First-principles data

* Cu2CdTiTe4 (I-42m): PET-OMat-S (machine-learned potential) (remark: without LO-TO splitting) highest Γ-point phonon frequency 275 cm⁻¹
* TiNb2Ir4Al (R-3m): MS-PBEl volume per atom 15.3 Å³/atom
* InRu2P (Cmcm): DFT (r2SCAN) mass per unit volume 9.417 g/cc, mean nearest-neighbour distance 2.448 angstrom, a-axis length 3.088 angstrom, b 13.22 angstrom, c-axis length 6.011 angstrom, mean distance between the indium site and the 13 closest atoms 2.980 angstrom
* lanthanum platinum oxide La4PtO8 (Cmmm, orthorhombic), under 1.5 GPa pressure: DFT (r2SCAN) volume per atom 14.3 Å³/atom